DFT results

Calculations on Ca on Ga's site next to Hf on Ga's site in β-Ga2O3 (C2/m) (charge +1, spin 1/2, on the Ga site with 6 O at a mean 2.00 Å and the Ga site with 6 O at a mean 2.00 Å, about C1 symmetry, nucleus: Ca with 6 O at 2.15 to 2.31 Å, part of the defect, 2.29 Å from the atom with the most spin) with hybrid DFT (HSE06) (remark: the isotropic part lacks core polarization) yield a smallest-magnitude principal value of the ⁴³Ca hyperfine tensor of 1.45 MHz, a principal ⁴³Ca hyperfine coupling of middle magnitude of 2.71 MHz and a principal ⁴³Ca hyperfine coupling largest in magnitude of 2.77 MHz.